Computed values

1. wurtzite boron phosphide(10-10) surface, film thickness 13.8 Å: HSE06@PBE electron affinity 4.09 eV
2. WRu3 (#139): DFT (PBEsol) elastic Debye temperature 493.8 K
3. Zn2Si2AsP3 (#5): PET-OMAD-S (machine-learned potential) shear modulus (Hill average) 49.97 GPa, Young's modulus (Hill average) 125.3 GPa, energy of mixing from ZnSiP2 and ZnSiAs2 in the I-42d structure 3.952 meV/atom, Poisson's ratio (Hill average) 0.254, longitudinal speed of sound in a polycrystal 6.306 km/s, transverse speed of sound in a polycrystal 3.621 km/s
4. ordered Ge0.75Si0.25(110) surface (#122), 11.9 Å thick hydrogen-passivated film: HSE06 hybrid DFT calculated band gap 1.54 eV
5. Sc3Ru3Ge2Si (P-62m): r2SCAN meta-GGA lattice constant a 6.957 Å, lattice constant c 3.382 Å, density 7.160 g/cm³, mean distance to the nearest neighbour 2.572 Å, shortest distance between two atoms 2.409 Å
6. PtAu3(11-20) surface (#187), film thickness 7.0 Å: DFT (PBEsol) work function 5.20 eV
7. Sr2GdO4(100) surface (#55), film thickness 9.2 Å: r2SCAN meta-GGA net magnetic moment 0.86 μB per atom
8. Pb2SnS3, film, in (100) orientation,, ~8 Å thick ({110} of the parent cubic lattice): vdW-DF3-opt1 calculated smallest direct gap 1.099 eV